Computed values

1. ordered Mg2Sn0.5Si0.5O4 (P3m1, no. 156): SevenNet-l3i5+D3(BJ) (machine-learned potential) G_Hill 45.71 GPa, Hill-averaged Young's modulus 120.4 GPa, C11 154.5 GPa, C12 77.35 GPa, C13 62.77 GPa, C33 296.7 GPa
2. MgScIr4 (F-43m, no. 216), lattice fixed to that of MgYIr4: MACE-MPA-0 (machine-learned potential) G_Hill 53.15 GPa, Hill-averaged Young's modulus 142.4 GPa, C11 206.0 GPa, C12 118.7 GPa, C44 60.61 GPa, Hill-averaged Poisson ratio 0.340
3. Rh3Zn2Bi (P-3m1, no. 164): PET-OMAD-S (machine-learned potential) G_Hill 32.03 GPa, Hill-averaged Young's modulus 90.16 GPa, C11 238.2 GPa, C12 139.3 GPa, C13 122.5 GPa, C33 223.2 GPa
4. FeGe2 (P42/mnm, no. 136): PBEsol G_Hill 63.80 GPa, Hill-averaged Young's modulus 164.6 GPa, energy per atom referenced to the I4/mcm structure 52.41 meV per atom, Hill-averaged Poisson ratio 0.290
5. Nb5Pb (Cmmm, no. 65): PET-OMat-S (machine-learned potential) G_Hill 54.41 GPa, Hill-averaged Young's modulus 145.8 GPa, Hill-averaged Poisson ratio 0.340, v_L (polycrystal) 4.811 km/s, v_t (polycrystal) 2.369 km/s, Debye temperature (elastic) 295.9 K
6. Sc2Au4Cd3 (P-3m1, no. 164): PET-MAD-S 1.6 (machine-learned potential) G_Hill 16.09 GPa, Hill-averaged Young's modulus 45.37 GPa, C11 136.1 GPa, C12 72.64 GPa, C13 55.01 GPa, C33 121.9 GPa
7. ordered Mg0.5Hg0.5S0.25Se0.75 (R3m, no. 160): PET-MAD-S 1.6 (machine-learned potential) G_Hill 15.83 GPa, Hill-averaged Young's modulus 42.91 GPa, C11 74.21 GPa, C12 38.40 GPa, C13 33.96 GPa, C33 83.01 GPa
8. Cs2PbBr4 (C2/m, no. 12): PET-MAD-S 1.6 (machine-learned potential) G_Hill 8.34 GPa, Hill-averaged Young's modulus 21.32 GPa, Hill-averaged Poisson ratio 0.278, v_L (polycrystal) 2.412 km/s, v_t (polycrystal) 1.338 km/s, Debye temperature (elastic) 129.4 K
9. UNiSn5 (P4/mmm): PET-OMat-S (machine-learned potential) G_Hill 17.05 GPa, Hill-averaged Young's modulus 47.02 GPa, C11 83.17 GPa, C12 63.48 GPa, C13 47.83 GPa, C33 97.19 GPa
10. Ta3Au2 (I4/mmm): EAM (force field) (remark: doubtful: it relaxed to a cell whose proportions differ from the given one's by over 8%) G_Hill 43.40 GPa, Hill-averaged Young's modulus 119.3 GPa, C11 193.6 GPa, C12 138.3 GPa, C13 144.8 GPa, C33 185.1 GPa
11. Ga2GeTe (Pmn21, no. 31): MACE-MPA-0 (machine-learned potential) G_Hill 17.65 GPa, Hill-averaged Young's modulus 46.17 GPa, Γ-point frequency of the computational cell's topmost phonon branch 230.3 cm-1, ΔE vs. I-42d order 32.01 meV per atom, Hill-averaged Poisson ratio 0.308, v_L (polycrystal) 3.511 km/s
12. CsAlS2 (C2/c, no. 15), lattice fixed to that of CsAlSe2: PBEsol G_Hill 5.82 GPa, Hill-averaged Young's modulus 14.59 GPa, Hill-averaged Poisson ratio 0.254, v_L (polycrystal) 2.509 km/s, v_t (polycrystal) 1.441 km/s
13. NbIr2Cu3Al2 (P3m1): SevenNet-0 (machine-learned potential) G_Hill 23.58 GPa, Hill-averaged Young's modulus 67.51 GPa, C11 201.3 GPa, C12 165.4 GPa, C13 116.5 GPa, C33 277.1 GPa
14. U2CoPtGa (Pmc21, no. 26): PET-OMat-S (machine-learned potential) G_Hill 42.80 GPa, Hill-averaged Young's modulus 115.8 GPa, Hill-averaged Poisson ratio 0.353, v_L (polycrystal) 3.596 km/s, v_t (polycrystal) 1.712 km/s, Debye temperature (elastic) 218.0 K
15. Ru5Al2In (Cmmm, no. 65): PET-OMat-S (machine-learned potential) G_Hill 81.65 GPa, Hill-averaged Young's modulus 215.9 GPa, Hill-averaged Poisson ratio 0.322, v_L (polycrystal) 5.715 km/s, v_t (polycrystal) 2.927 km/s, Debye temperature (elastic) 398.6 K
16. Sr2AgTl (P21/m, no. 11), lattice fixed to that of Sr2AgAl: PET-OMat-S (machine-learned potential) (remark: doubtful: it relaxed to a cell whose proportions differ from the given one's by over 8%) G_Hill 10.97 GPa, Hill-averaged Young's modulus 29.49 GPa, Hill-averaged Poisson ratio 0.344, v_L (polycrystal) 2.752 km/s, v_t (polycrystal) 1.343 km/s, Debye temperature (elastic) 139.7 K
17. Ca2Al2S5 (P-3m1): PET-MAD-S 1.6+D3(BJ) (machine-learned potential) G_Hill 25.40 GPa, Hill-averaged Young's modulus 64.17 GPa, C11 101.5 GPa, C12 38.40 GPa, C13 21.54 GPa, C33 60.28 GPa
18. Ru7Al3 (C2/m): PET-OMAD-S (machine-learned potential) G_Hill 94.35 GPa, Hill-averaged Young's modulus 251.0 GPa, Hill-averaged Poisson ratio 0.330, v_L (polycrystal) 6.176 km/s, v_t (polycrystal) 3.109 km/s, Debye temperature (elastic) 436.9 K
19. NaLuSe2 (R-3m, no. 166), lattice fixed to that of NaGdSe2: PET-OMat-S (machine-learned potential) G_Hill 21.16 GPa, Hill-averaged Young's modulus 51.38 GPa, C11 72.78 GPa, C12 15.57 GPa, C13 13.17 GPa, C33 46.45 GPa
20. TiSHBr (R3m): SevenNet-l3i5+D3(BJ) (machine-learned potential) G_Hill 27.90 GPa, Hill-averaged Young's modulus 71.54 GPa, C11 192.3 GPa, C12 90.21 GPa, C13 7.29 GPa, C33 47.51 GPa
21. BaSi4O9 (C2, no. 5): PBEsol G_Hill 56.10 GPa, Hill-averaged Young's modulus 149.7 GPa, Hill-averaged Poisson ratio 0.334, v_L (polycrystal) 7.392 km/s, v_t (polycrystal) 3.693 km/s
22. Ca3Hg3As2Sb (P-62m): PBEsol (remark: doubtful: the cell is unstable against strain in DFT) G_Hill 6.08 GPa, Hill-averaged Young's modulus 17.56 GPa, C11 65.88 GPa, C12 59.10 GPa, C13 31.88 GPa, C33 85.38 GPa
23. CaPt6B2 (P6/mmm, no. 191): PET-OMAD-S (machine-learned potential) G_Hill 38.53 GPa, Hill-averaged Young's modulus 107.7 GPa, C11 256.8 GPa, C12 128.6 GPa, C13 107.3 GPa, C33 406.7 GPa
24. Mn2Al3Ga3 (P2/m): PET-OMat-S (machine-learned potential) G_Hill 55.72 GPa, Hill-averaged Young's modulus 142.4 GPa, ΔE vs. C222 order 5.318 meV per atom, Hill-averaged Poisson ratio 0.278, v_L (polycrystal) 5.607 km/s, v_t (polycrystal) 3.109 km/s